Formula & Case & Method & Remark & Enthalpy at 298 K relative to the separated reactants [kJ/mol] \\
\hline
an intermediate of the gas-phase silylation Ti(N(CH3)2)4 + SiH2Cl2 → Ti(N(CH3)2)3(SiHCl2) + HN(CH3)2 & singlet, whose only reacting bonds are the old Ti-N and the new H-N & r2SCAN-D4//ωB97X-D3(BJ) & not checked against measurements & 64.7 \\
the reactant complex of the gas-phase abstraction Co(Me-amd)2 + H → Co(CH3NC(CH2)NCH3)(Me-amd) + H2 & quintet; Me-amd: N,N'-dimethylacetamidinate & PBE0-D3(BJ)//ωB97X-D3(BJ) & not checked against measurements & -2.4 \\
product adduct in the gas-phase ligand-exchange reaction of WO$_2$Cl$_2$ with Ga(CH$_3$)$_3$ to give WO$_2$(CH$_3$)Cl and Ga(CH$_3$)$_2$Cl & total electron spin 0 & ωB97M-V//ωB97X-D3(BJ) & not checked against measurements & -120.1 \\
pre-reactive complex for the protonolysis reaction Ga(C$_2$H$_5$)$_3$ + CH$_3$SH → Ga(C$_2$H$_5$)$_2$(CH$_3$S) + C$_2$H$_6$ in the gas phase & total electron spin 0 & ωB97M-V//ωB97X-D3(BJ) & not checked against measurements & -45.9 \\
initial complex of RuH$_2$Cl$_2$ with SiH$_4$ on the gas-phase ligand-exchange pathway to RuH$_3$Cl + SiH$_3$Cl & 2S+1 = 3 & ωB97M-V//ωB97X-D3(BJ) & not checked against measurements & -22.3 \\
intermediate in the gas-phase exchange of ligands between NiCl$_2$ and In(CH$_3$)$_3$ to give Ni(CH$_3$)Cl and In(CH$_3$)$_2$Cl & S = 1, with both the original and the newly formed bonds & r2SCAN-D4//ωB97X-D3(BJ) & not checked against measurements & -120.0 \\
reactant complex of the gas-phase oxidative addition RhCp + PH3 → RhH(PH2)Cp & 2S+1 = 3 & r2SCAN-D4//ωB97X-D3(BJ) & not checked against measurements & -183.5 \\
the reactant complex of the gas-phase reaction Si(OCH3)3(CH2CH2CH3) + Si(OH)(OSiH3)3 → Si(OH)(OCH3)2(CH2CH2CH3) + Si(OCH3)(OSiH3)3 & singlet; second reactant: a molecular model of a lone silanol; surface modeled: silica & ωB97M-V//ωB97X-D3(BJ) & not checked against measurements & -54.7 \\
product complex of the gas-phase abstraction Cu(iPr-amd) + O → Cu(CH3CH(CH3)NC(CH2)NCH(CH3)CH3) + OH & triplet; iPr-amd: N,N'-diisopropylacetamidinate & PBE0-D3(BJ)//ωB97X-D3(BJ) & not checked against measurements & -326.8 \\
the reactant complex of the gas-phase protolysis SiH2I2 + (CH3)2NNH2 → SiHI2NHN(CH3)2 + H2 & singlet & PBE0-D3(BJ)//ωB97X-D3(BJ) & not checked against measurements & -31.9 \\
reactant complex of the gas-phase ligand exchange ScCp2Cl + Si2H6 → ScHCp2 + SiH3SiH2Cl & total electron spin 0 & r2SCAN-D4//ωB97X-D3(BJ) & not checked against measurements & -26.9 \\
pre-reaction complex of the gas-phase protolysis RhCl(CO)$_2$ + CH$_3$C(O)OH → Rh(CH$_3$C(O)O)(CO)$_2$ + HCl & total electron spin 0 & r2SCAN-D4//ωB97X-D3(BJ) & not checked against measurements & -142.7 \\
reactant complex of the gas-phase protolysis NbH3Cp2 + HI → NbH2Cp2I + H2 & total electron spin 0 & PBE0-D3(BJ)//ωB97X-D3(BJ) & not checked against measurements & -33.1 \\
initial complex of InF$_3$ with Ga(CH$_3$)$_3$ on the gas-phase ligand-exchange pathway to In(CH$_3$)F$_2$ + Ga(CH$_3$)$_2$F & total electron spin 0 & PBE0-D3(BJ)//ωB97X-D3(BJ) & not checked against measurements & -65.2 \\
intermediate complex in the gas-phase protolytic reaction between PtF$_6$ and CH$_3$OH forming Pt(CH$_3$O)F$_5$ and HF & triplet, whose only reacting bonds are the old Pt-F and the new H-F & PW6B95-D3(BJ)//ωB97X-D3(BJ) & not checked against measurements; strong spin-orbit coupling is left out & -51.6 \\
intermediate of the gas-phase ligand exchange Mo(CH2CHCH2)Cp(CO)2 + AlH(CH3)2 → MoHCp(CO)2 + Al(CH2CHCH2)(CH3)2 & singlet state, old and new bonds both present & PBE0-D3(BJ)//ωB97X-D3(BJ) & not checked against measurements & -41.5 \\
entrance-channel complex of the gas-phase abstraction Al(N(CH$_3$)$_2$)3 + NH$_2$ ⟶ Al(CH$_3$NCH$_2$)(N(CH$_3$)$_2$)2 + NH$_3$ & multiplicity = 2 & PBE0-D3(BJ)//ωB97X-D3(BJ) & not checked against measurements & -188.8 \\
product complex of the gas-phase protolysis Rh(EtCp)(CO)2 + HBr → RhBr(CO)2 + EtCpH & singlet; EtCpH: 1-ethylcyclopentadiene & PW6B95-D3(BJ)//ωB97X-D3(BJ) & not checked against measurements & -38.4 \\
product adduct in the gas-phase ligand-exchange reaction of WOF$_4$ with SiH$_2$I$_2$ to give WOF$_3$I and SiH$_2$FI & total electron spin 0 & r2SCAN-D4//ωB97X-D3(BJ) & not checked against measurements & -44.0 \\
intermediate in the gas-phase exchange of ligands between Sc(CH$_3$)$_2$Cl and Al(CH$_3$)$_3$ to give Sc(CH$_3$)$_3$ and Al(CH$_3$)$_2$Cl & singlet state, old and new bonds both present & r2SCAN-D4//ωB97X-D3(BJ) & not checked against measurements & -147.3 \\
reactant complex of the gas-phase reaction Hf(CH3O)3Cp + SiH(OSiH3)3 → Hf(Si(OSiH3)3)(CH3O)3 + CpH & singlet; second reactant: a molecular model of a hydride; surface modeled: silica & r2SCAN-D4//ωB97X-D3(BJ) & not checked against measurements & -48.4 \\
the reactant complex of the gas-phase protolysis NbCl4F + HF → NbCl3F2 + HCl & singlet & PW6B95-D3(BJ)//ωB97X-D3(BJ) & not checked against measurements & -24.2 \\
the reactant complex of the gas-phase abstraction Ti(CH3CH(CH3)O)4 + OH → Ti(CH3CH(CH2)O)(CH3CH(CH3)O)3 + H2O & doublet & ωB97M-V//ωB97X-D3(BJ) & not checked against measurements & -73.6 \\
pre-reactive complex for the protonolysis reaction Pt(CH$_3$)F(CO)$_2$ + HF → PtF$_2$(CO)$_2$ + CH$_4$ in the gas phase & total electron spin 0 & PW6B95-D3(BJ)//ωB97X-D3(BJ) & not checked against measurements & -45.9 \\